DFT results

KCuMn3S4 (Cmme) by r2SCAN meta-GGA → maximum local moment m_max 3.92 Bohr magnetons, saturation magnetisation μ_0M_s 0.00 T
BaMg2F6 (Fd-3m) by r2SCAN meta-GGA → ΔH_f -3.8 eV/atom